tetragonal Cu₂AgPt (I4̄m2); EAM (force field); volume 14 Å³ per atom
Hf2AlNbN4 (I-4m2); SevenNet-l3i5 (machine-learned potential); bulk modulus 269 GPa
hexagonal lithium antimonide; r2SCAN meta-GGA; density 3.006 g/cm³; mean distance to the nearest neighbour 2.700 Å; lattice constant a 4.676 Å; lattice constant c 8.320 Å; mean distance from the Li site to its first shell of neighbours 2.963 Å [measured: density 2.96 g/cm³ (hexagonal, calculated density), a = 4.71, c = 8.326 Å (α)]
tetragonal SnZrS₄ (I4̄); DFT (PBE) (remark: doubtful: it relaxed to a cell whose proportions differ from the given one's by over 8%); formation energy -0.8 eV per atom